Simulation summary

According to HISS, gallium monophosphide (I4mm, no. 107) has a DOS within ~0.2 eV of E_F of 0.284 states/eV per atom and a mean Fermi speed of 9.557 10⁵ m/s.

At the r2SCAN+rVV10+SOC level, Pt₅Cu₄ (I4/mmm, no. 139) shows a volume per atom of 13.6 Å^3/atom.

At the HISS level, Mg₂CdSn₂Te₅ (R3m, no. 160) shows a calculated band gap of 0.67 eV.

At the MACE-MPA-0 (machine-learned potential) level, Au₂GeSe₃ (Cc, no. 9) shows a lowest zone-centre optic mode frequency (negative when imaginary) of 20.77 cm^-1.

At the HSE06 level, Cd₆HgSe₃Te₄ (R3m, no. 160) shows a calculated smallest direct gap of 0.737 eV and a harmonic average of the effective mass of holes over crystal directions of 0.234 m0.

According to PBEsol, KB₃S₅ (P1, no. 1) has a volume per atom of 20.4 Å^3/atom.

At the N12 level, LaCuSb (P6₃mc, no. 186) (lattice fixed to that of LaPtSb) shows a DOS within ~0.2 eV of E_F of 0.820 states/eV per atom.

At the r2SCAN level, Ge₂Sn₂S₃Se (R3m, no. 160) (remark: doubtful: it relaxed to a cell whose proportions differ from the given one's by over 8%) shows an elastic tensor component C33 of 18.20 GPa, an elastic tensor component C44 of 25.78 GPa, a ν_H of 0.248, an isotropic aggregate V_P of 3.187 km s⁻¹, a transverse acoustic velocity v_T in polycrystalline form of 1.844 km s⁻¹ and a Debye temperature from elastic constants of 210.6 K.

According to HISS, SnC₂N₂Te₂ (P1̄, no. 2) has a calculated band gap of 2.48 eV.

According to HSE06, SrInN (P4/nmm) has a calculated band gap of 0.00 eV.

At the PBEsol level, Cu₂SnSb (R3m, no. 160) shows a bulk elastic modulus of 83 GPa.

According to PET-OMAD-S+D3(BJ) (machine-learned potential), As4S5 (P21) has a bulk elastic modulus of 20 GPa.

According to r2SCAN, Hg2SiSe4 (I-4) has a calculated band gap of 1.12 eV.

At the r2SCANh level, MgZnTe2 (Pmc21) (+2.4% biaxial strain in the (100) plane) shows a calculated smallest direct gap of 2.472 eV.

At the r2SCAN level, Mg₂CdZnO₄ (I4̄2m, no. 121) ((001) plane strained biaxially by +1.6%) shows a static k value of 7.5.

At the r2SCAN level, In₆NPSb₄ (Pmm2, no. 25) shows a formation energy from the elements of -0.12 eV atom⁻¹.

According to BLYP, PtCu₂Al (P4/mmm, no. 123) has a formation energy from the elements of -0.47 eV atom⁻¹.

According to PBEsol, VMoP₂ (P3̄m1, no. 164) has a Debye temperature from elastic constants of 674.4 K.

At the HSE06 level, Cs₂Cd₂SPo₂ (C2/m, no. 12) (+2% uniaxial strain parallel to [001]) shows a calculated smallest direct gap of 1.719 eV, a strain energy E_s of 0.648 meV/atom and a stress along the uniaxial loading direction (positive for tension) of 0.274 GPa.

According to r2SCAN, FeRhNi₄ (Amm2, no. 38) (remark: without LO-TO splitting) has a highest optical phonon frequency at Γ of 273 cm^-1.

According to HSE06, RbNa₂Bi (Fm3̄m, no. 225) has a mass per unit volume of 4.381 g/cc, an average nearest-neighbor distance of 3.473 angstrom, a length of lattice vector a of 5.672 angstrom, a c-axis lattice parameter of 13.89 angstrom and a mean Bi-site bond distance (CN = 6) of 3.473 angstrom.

According to PBEsol, PtNiCuAl₃ (P4mm, no. 99) has a DOS within ~0.2 eV of E_F of 0.310 states/eV per atom.

At the rVV10 level, CoPtSe₄ (P2/m, no. 10) (+3% [010] uniaxial strain, lateral dimensions fixed) shows a lowest zone-centre optic mode frequency (negative when imaginary) of 102.7 cm^-1.

According to SevenNet-l3i5 (machine-learned potential), MnFe₇ (Fm3̄m, no. 225) has a formation energy from the elements of 0.02 eV atom⁻¹.

At the optPBE-vdW level, Sc₃Ru₂Ga (P4/mmm, no. 123) shows a DOS within ~0.2 eV of E_F of 0.516 states/eV per atom.

At the HSEsol+SOC level, SrPt₃Sn₂ (P6/mmm, no. 191) shows a DOS within ~0.2 eV of E_F of 0.449 states/eV per atom.

At the r2SCAN level, KLu₂FeO₆ (R3̄, no. 148) (remark: without LO-TO splitting) shows a highest optical phonon frequency at Γ of 706 cm^-1.

At the PBEsol level, CaNiPdSi₂ (I4̄m2, no. 119) shows a bulk elastic modulus of 117 GPa.

According to HSE06, Li₂MgCdBiSb (Pmm2, no. 25) (strained +5.4% in shear between [001] and [100]) (remark: without LO-TO splitting) has a highest optical phonon frequency at Γ of 313 cm^-1.

According to r2SCAN, Y₂ZrC₂N (C2/m, no. 12) has a volume per atom of 14.7 Å^3/atom.

According to HSE06, LaRhCo₂ (R3̄m, no. 166) has a calculated band gap of 0.00 eV.

At the HSE03 level, Rh₂Ni₃ (Immm, no. 71) ((100) plane strained biaxially by -0.5%) shows a calculated band gap of 0.00 eV.